Calculated properties

At the r2SCAN+rVV10 level, monolayer GaInS$_2$Se in the α-In$_2$Se$_3$ structure (bottom to top: S-Ga-Se-In-S) (homogeneous switching, fixed lattice constants, start: fourfold cation beneath, sixfold above, s = all-atom path length, polar state with fourfold cation beneath) (remark: not checked against measurements) shows a relative energy at s = 4.38 Å of 420.1 meV per 5-atom cell.